- Y4As3Sb (Cmmm), Te substituting for As (site 1 of 2), 1 in 12: LDA density of states within about 0.4 eV of the Fermi level 0.148 states/eV per atom
- Mg2Ga (P63/mmc): BLYP density of states within about 0.4 eV of the Fermi level 0.412 states/eV per atom
- hexagonal Zn3Pt2Sr (P6/mmm), La(Sr) defect, 1 in 6: r²SCAN density of states within about 0.4 eV of the Fermi level 0.368 states/eV per atom
- monoclinic Mo2Ti4Ge5 (C2/c), Pb(Ge) defect (next to 2 Ge, 4 Mo and 5 Ti), 1 in 20: HSE density of states within about 0.4 eV of the Fermi level 0.425 states/eV per atom
- In5AlN4As2 (P3m1): HSE density of states within about 0.4 eV of the Fermi level 0.114 states/eV per atom
- orthorhombic MoNb2TaS8 (Pmm2), neutral Va(S) defect (site 3 of 4), 24-atom cell: HSE06+D3(BJ) (remark: doubtful: the average over energy may be far from the value at the Fermi level itself, and can even change the other way) density of states within about 0.4 eV of the Fermi level 0.335 states/eV per atom
- hexagonal AuTa4SiC2 (P-6m2), neutral Va(C) defect, 32-atom cell: HSEsol density of states within about 0.4 eV of the Fermi level 0.365 states/eV per atom
- monoclinic CrTiLiNaSe4 (P2/m): r²SCAN density of states within about 0.4 eV of the Fermi level 0.331 states/eV per atom, spin polarisation near the Fermi level 98.20 %, largest spin moment on one atom 3.256 μB
- CoPt3 (Pm-3m), Ti substituting for Co, 1 in 8: GGA-PBEsol density of states within about 0.4 eV of the Fermi level 1.297 states/eV per atom, spin polarisation near the Fermi level -41.77 %, net spin moment of the cell 19.1 μB, largest spin moment on one atom 1.986 μB
- cubic AlFeCo2 (Fm-3m), Pt(Co) defect, 1 in 16: BEEF-vdW (remark: doubtful) density of states within about 0.4 eV of the Fermi level 0.476 states/eV per atom, spin polarisation near the Fermi level -20.55 %
- Sc3PdAl3Si2 (P31m), As substituting for Si, 1 in 6: r²SCAN (remark: doubtful: the average over energy may be far from the value at the Fermi level itself, and can even change the other way) density of states within about 0.4 eV of the Fermi level 0.422 states/eV per atom
- trigonal Sn8CuAu7 (P-3m1), neutral Au(Sn) defect (site 3 of 4), 48-atom cell: SG4 density of states within about 0.4 eV of the Fermi level 0.347 states/eV per atom
- trigonal TaHf2S2Se4 (P3m1), neutral Va(Ta) defect, 36-atom cell: HSE06+D3(BJ) density of states within about 0.4 eV of the Fermi level 0.128 states/eV per atom
- Sc4InS2 (P21/m), I substituting for S, 1 in 8: SCAN+rVV10 density of states within about 0.4 eV of the Fermi level 0.628 states/eV per atom
- hexagonal Cu2Mg (P63/mmc): HISS density of states within about 0.4 eV of the Fermi level 0.283 states/eV per atom
- orthorhombic NiCoLaAs2 (Cmme): GGA-PBEsol density of states within about 0.4 eV of the Fermi level 0.613 states/eV per atom
- monoclinic GaZn8Mg3 (Cm), neutral Va(Zn) defect (site 2 of 4), 36-atom cell: r²SCAN density of states within about 0.4 eV of the Fermi level 0.279 states/eV per atom
- Ti5Al2C2N (R-3m), Sn substituting for Ti (next to 3 C), 1 in 20: HSE density of states within about 0.4 eV of the Fermi level 0.293 states/eV per atom
- Zr3SnTe8 (P63mc), neutral Sn-on-Te antisite (site 4 of 4), 24-atom cell: HSE density of states within about 0.4 eV of the Fermi level 0.282 states/eV per atom
- cubic Ni4PtMo (F-43m), neutral Mo(Ni) defect, 24-atom cell: rev-vdW-DF2 density of states within about 0.4 eV of the Fermi level 0.978 states/eV per atom
- trigonal ZrHf4S8Te2 (P3m1), As(S) defect (site 2 of 8), 1 in 24: rVV10 density of states within about 0.4 eV of the Fermi level 0.247 states/eV per atom
- rhombohedral Ti5Zr3N8 (R-3m): GGA-PBEsol density of states within about 0.4 eV of the Fermi level 0.383 states/eV per atom
- CaMo6Se8 (R-3): BLYP density of states within about 0.4 eV of the Fermi level 0.417 states/eV per atom
- tetragonal RhMgSr2O6 (I4/m), neutral Va(Sr) defect, 30-atom cell: vdW-DF2 (remark: not the ground state) density of states within about 0.4 eV of the Fermi level 0.711 states/eV per atom, spin polarisation near the Fermi level -0.34 %, net spin moment of the cell 3.691 μB, largest spin moment on one atom 1.046 μB